Computed values

Formula & Space group & Functional & Result \\
\hline
ordered In$_{3.5}$Ga$_{0.5}$Bi & C2/c, no. 15 & r2SCAN+rVV10 & mean Bader atomic volume of indium 26.1 Å³; mean Bader atomic volume of gallium 21.2 Å³; mean Bader atomic volume of bismuth 34.0 Å³ \\
Hf$_6$CoSi$_2$ & P$\bar{6}$2m, no. 189 & r2SCAN & mean Bader atomic volume of hafnium 16.5 Å³; mean Bader atomic volume of cobalt 19.7 Å³; mean Bader atomic volume of silicon 23.5 Å³ \\
HfRhPt$_6$ & P4/mmm, no. 123 & r2SCAN & mean Bader atomic volume of hafnium 11.2 Å³; mean Bader atomic volume of rhodium 13.8 Å³; mean Bader atomic volume of platinum 16.6 Å³ \\
Mg$_6$GaBi & Amm2, no. 38 & r2SCAN & mean Bader atomic volume of magnesium 12.0 Å³; mean Bader atomic volume of gallium 38.6 Å³; mean Bader atomic volume of bismuth 48.8 Å³ \\
Fe$_3$Ir$_4$Al$_8$ & Pm$\bar{3}$m, no. 221 & r2SCAN & mean Bader atomic volume of iron 14.2 Å³; mean Bader atomic volume of iridium 29.6 Å³; mean Bader atomic volume of aluminum 5.0 Å³ \\
WCrP & Pnma, no. 62 & r2SCAN & mean Bader atomic volume of tungsten 14.4 Å³; mean Bader atomic volume of chromium 9.4 Å³; mean Bader atomic volume of phosphorus 14.5 Å³ \\
Cu5Ag3 & P4/mmm & r2SCAN & mean Bader atomic volume of copper 11.8 Å³; mean Bader atomic volume of silver 16.7 Å³ \\
Ti$_2$Ni$_2$Ga & P4$_2$/mnm, no. 136 & r2SCAN & mean Bader atomic volume of titanium 10.0 Å³; mean Bader atomic volume of nickel 15.5 Å³; mean Bader atomic volume of gallium 17.3 Å³ \\
La$_2$NiIrGa & P4/nmm, no. 129 & r2SCAN & mean Bader atomic volume of lanthanum 23.6 Å³; mean Bader atomic volume of nickel 15.4 Å³; mean Bader atomic volume of iridium 32.9 Å³; mean Bader atomic volume of gallium 22.4 Å³ \\
Sc2AsTe & R-3m & r2SCAN & mean Bader atomic volume of scandium 11.8 Å³; mean Bader atomic volume of arsenic 31.2 Å³; mean Bader atomic volume of tellurium 37.0 Å³ \\
Ni2PtCu & I-4m2 & r2SCAN & mean Bader atomic volume of nickel 10.5 Å³; mean Bader atomic volume of platinum 17.1 Å³; mean Bader atomic volume of copper 10.3 Å³ \\
Sc2Ni3Si5 & Cmc21 & r2SCAN & mean Bader atomic volume of scandium 10.1 Å³; mean Bader atomic volume of nickel 14.1 Å³; mean Bader atomic volume of silicon 14.8 Å³ \\
Ba$_2$P$_2$O$_7$ & P1, no. 1 & r2SCAN & mean Bader atomic volume of barium 24.0 Å³; mean Bader atomic volume of phosphorus 2.9 Å³; mean Bader atomic volume of oxygen 16.3 Å³ \\
Na$_4$CdTl$_3$ & P$\bar{4}$m2, no. 115 & r2SCAN & mean Bader atomic volume of sodium 10.8 Å³; mean Bader atomic volume of cadmium 36.2 Å³; mean Bader atomic volume of thallium 41.6 Å³ \\
RbCr$_3$S$_3$ & P6$_3$/m, no. 176 & r2SCAN & mean Bader atomic volume of rubidium 28.1 Å³; mean Bader atomic volume of chromium 12.6 Å³; mean Bader atomic volume of sulfur 29.4 Å³ \\
CaEuFeSbO6 & Pm & r2SCAN+U & mean Bader atomic volume of calcium 12.0 Å³; mean Bader atomic volume of europium 16.1 Å³; mean Bader atomic volume of iron 8.1 Å³; mean Bader atomic volume of antimony 8.7 Å³; mean Bader atomic volume of oxygen 12.9 Å³ \\
Ba4AcIr3O12 & C2/m & r2SCAN & mean Bader atomic volume of barium 23.9 Å³; mean Bader atomic volume of actinium 20.9 Å³; mean Bader atomic volume of iridium 11.5 Å³; mean Bader atomic volume of oxygen 13.6 Å³ \\
CoRh5Ga4 & P4/mmm & r2SCAN & mean Bader atomic volume of cobalt 10.5 Å³; mean Bader atomic volume of rhodium 16.2 Å³; mean Bader atomic volume of gallium 10.7 Å³ \\
C$_6$H$_{15}$ClN$_2$S & P$\bar{1}$, no. 2 & r2SCAN+rVV10 & mean Bader atomic volume of carbon 8.9 Å³; mean Bader atomic volume of hydrogen 5.6 Å³; mean Bader atomic volume of nitrogen 10.7 Å³; mean Bader atomic volume of sulfur 32.6 Å³; mean Bader atomic volume of chlorine 35.0 Å³ \\
UAuSb2 & P4/nmm & r2SCAN & mean Bader atomic volume of uranium 22.3 Å³; mean Bader atomic volume of gold 21.9 Å³; mean Bader atomic volume of antimony 27.4 Å³ \\
C$_8$H$_{16}$N$_2$O$_2$S$_2$ & P2$_1$/c, no. 14 & r2SCAN+rVV10 & mean Bader atomic volume of carbon 8.1 Å³; mean Bader atomic volume of hydrogen 5.7 Å³; mean Bader atomic volume of oxygen 16.4 Å³; mean Bader atomic volume of nitrogen 13.4 Å³; mean Bader atomic volume of sulfur 32.3 Å³ \\
C$_{26}$H$_{34}$Cl$_4$NOPPd & P1, no. 1 & r2SCAN+rVV10 & mean Bader atomic volume of chlorine 31.2 Å³ \\
TaCo$_5$Ga$_4$ & P4/mmm, no. 123 & r2SCAN & mean Bader atomic volume of tantalum 13.9 Å³; mean Bader atomic volume of cobalt 12.4 Å³; mean Bader atomic volume of gallium 11.7 Å³ \\
BaPt4B & P6/mmm & r2SCAN & mean Bader atomic volume of barium 21.7 Å³; mean Bader atomic volume of platinum 19.0 Å³; mean Bader atomic volume of boron 6.4 Å³ \\
Sc4MgC2S & P-6m2 & r2SCAN & mean Bader atomic volume of scandium 11.4 Å³; mean Bader atomic volume of magnesium 34.8 Å³; mean Bader atomic volume of carbon 18.7 Å³; mean Bader atomic volume of sulfur 22.9 Å³ \\
Tl2Cd2TeO6 & C2/m & r2SCAN & mean Bader atomic volume of thallium 27.3 Å³; mean Bader atomic volume of cadmium 14.9 Å³; mean Bader atomic volume of tellurium 8.8 Å³; mean Bader atomic volume of oxygen 14.2 Å³ \\
Ni3Cu2Zn4 & C2/m & r2SCAN & mean Bader atomic volume of nickel 12.1 Å³; mean Bader atomic volume of copper 11.8 Å³; mean Bader atomic volume of zinc 11.5 Å³ \\
Sr$_2$Mg$_3$ & Cmce, no. 64 & r2SCAN & mean Bader atomic volume of strontium 26.8 Å³; mean Bader atomic volume of magnesium 41.7 Å³ \\
CsIrHF$_6$ & P1, no. 1 & r2SCAN & mean Bader atomic volume of cesium 35.3 Å³; mean Bader atomic volume of iridium 12.6 Å³; mean Bader atomic volume of hydrogen 0.9 Å³; mean Bader atomic volume of fluorine 15.9 Å³ \\
Ag2SnSiS4 & Pmn21 & r2SCAN & mean Bader atomic volume of silver 21.5 Å³; mean Bader atomic volume of tin 24.9 Å³; mean Bader atomic volume of silicon 5.9 Å³; mean Bader atomic volume of sulfur 27.1 Å³ \\
Y$_2$Pt$_4$GaAl$_3$ & P$\bar{4}$m2, no. 115 & r2SCAN & mean Bader atomic volume of yttrium 15.4 Å³; mean Bader atomic volume of platinum 29.1 Å³; mean Bader atomic volume of gallium 14.3 Å³; mean Bader atomic volume of aluminum 6.8 Å³ \\
Sc$_2$TaRu$_3$ & P4/mmm, no. 123 & r2SCAN & mean Bader atomic volume of scandium 10.0 Å³; mean Bader atomic volume of tantalum 13.2 Å³; mean Bader atomic volume of ruthenium 21.2 Å³ \\